First-principles data

Mo((CH3)3CN)2(N(CH3)2)2 adsorbed on Si-terminated tetragonal MoSi2(112) precovered with 2.4 N(CH3)2 per nm², surface cell area 1.65 nm²
functional: rev-vdW-DF2
shortest bond from adsorbate Mo to surface Si: 3.20 Å
shortest bond from adsorbate Mo to surface Mo: 3.39 Å
shortest bond from adsorbate N to surface Si: 1.88 Å
longest C-C bond length within the adsorbate: 1.54 Å
longest Mo-N bond length within the adsorbate: 2.23 Å
longest C-N bond length within the adsorbate: 1.49 Å

α-cristobalite SiO$_2$(101) with 4.9 Si-H groups per nm², O atom (bonded to O and Si of the surface) of adsorbed atomic O, at a coverage of 0.61/nm²
functional: PBEsol ΔSCF on r2SCAN+rVV10 geometries
remark: not checked against measurements; at best metastable, as a reacted form is lower; a bond of the surface opens; less sure, as electrons probably drifted into a level that the hole pulls down
core-level O 1s binding-energy shift (relative to O bonded to 2 H in gaseous H2O): -1.15 eV

bilayer with SnS$_2$ below and SnSSe above, AbC CaB stacking, SnSSe layered Se-Sn-S from the bottom, registry given bottom first, anions in caps, strained to a shared lattice constant a
functional: optB86b-vdW
remark: not checked against measurements; sensitive to the choice of valence shells
energy relative to AbC AbC stacking: 85.14 meV per unit cell
interlayer spacing between the facing atomic planes: 3.719 Å

ZnS in the flat-layer P6_3/mmc-type hexagonal structure (planarity imposed), 16.7% of cation sites occupied by Cd, cell and ions relaxed to zero stress, single Zn$_{40}$Cd$_8$S$_{48}$ SQS cell
functional: r2SCAN
remark: not checked against measurements
lattice constant a: 4.005 Å
lattice constant c: 5.961 Å

interstitial H near the interface of amorphous ZrO2 on amorphous Al2O3, 0.3 Å into the amorphous Al2O3 from interface 2, bonded to 1 O at charge +1, bonded to 2 Zr at charge -1
functional: TASK
remark: one site in one model; the H stays a proton, with its electrons on the stack's own atoms; its depth differs with its charge; the same calculation in HSE06 missed its lab check
effective correlation energy U (charge 0): -2.82 eV

Ge(111) with one Br on each top Ge atom, etch step (*Ge)3GeBr + HCl(g) → (*Ge)2GeBrCl + *GeH (HCl breaking the Ge-Ge back bond), 1.25 nm² surface cell
functional: transition-state theory on rev-vdW-DF2//r2SCAN+rVV10
remark: r2SCAN+rVV10 missed its lab check on barriers
log10 of the rate of crossing the barrier in s⁻¹ (from the gas at 1 Torr, per free site, 25 °C): -47.4
log10 of the rate of crossing the barrier in s⁻¹ (from the gas at 1 Torr, per free site, 250 °C): -26.0
log10 of the rate of crossing the barrier in s⁻¹ (from the gas at 1 Torr, per free site, 600 °C): -14.5
log10 of the rate constant of crossing the barrier in s⁻¹ (from the adsorbed state, 25 °C): -41.2
log10 of the rate constant of crossing the barrier in s⁻¹ (from the adsorbed state, 250 °C): -18.9

MgZnO2 (Pmc21) with Sb on 3.12% of the Zn sites (6.6×10²⁰ cm⁻³), ordered alloy, periodic array of neutral dopants, at the undoped r2SCAN lattice, site symmetry m, no spin-orbit coupling
functional: r2SCAN
remark: not checked against measurements; another form is close in energy, and other methods may prefer it
Fermi level above the conduction band edge (undoped host with as many electrons in rigid bands): 0.752 eV
density of states at the Fermi level (undoped host with as many electrons in rigid bands): 1.6e+21 per eV per cm³

bare monoclinic HfO2(-111), Hf atom (in C4H12HfN2; bonded to 2 N, and to 3 O of the surface) of the adsorbed product of the step Hf(NMe2)3* → Hf(NMe2)2* + NMe2* (earlier: Hf(NMe2)4 dissociates at its bond to NMe2), coverage 0.76 per nm²
functional: HSE06 ΔSCF on r2SCAN+rVV10 geometries
remark: its lab check passed, but had no case like this; the product may have lower forms; less sure for a transition metal in a compound
core-level Hf 4f7/2 binding-energy shift (relative to the substrate's own line): -0.74 eV